* reaction Ru(EtCp)(dmpd)* → Ru(cyclo[C(CHCH3)CHCHCHCH])(dmpd)* + H* on Ru(0001) precovered with 3.8 NH per nm², 1.59 nm² cell, dmpd: 2,4-dimethylpentadienyl: rev-vdW-DF2 (remark: this method missed its lab check on clean surfaces' barriers; any barrier to entering the layer is left out) transition-state energy relative to the gas-phase reactant -0.32 eV
* gaseous SiF2Cl, name: chlorodifluorosilyl radical: PBE0-D3(BJ)//ωB97X-D3(BJ) adiabatic ionisation potential (AIP) 8.67 eV
* In-Ga-Zn oxide (amorphous, 1:3:2 metal atomic ratio), O atom (bonded to 1 In and 3 Zn; 3.58 Å from the defect) at an O vacancy holding one H (charge +1; as H on metal; the missing O was bonded to 2 In and 1 Ga; nearest metals Ga at 1.8 Å, In at 2.1 Å, In at 2.2 Å, Ga at 3.1 Å and Ga at 3.2 Å): LAK on r2SCAN geometries (remark: such values missed their lab check; a learned potential made the glass) ¹⁷O NMR quadrupolar coupling parameter C_Q -3.40 MHz
* elementary step RhH(PF3)4* → RhH(PF3)3* + PF3* on Rh(111) at an P precoverage of 5.1 nm⁻², cell cross-section 1.57 nm^2: RPBE//rev-vdW-DF2 (remark: the reactant is unbound in this method, so this means little) reaction barrier measured from the adsorbed reactant 1.18 eV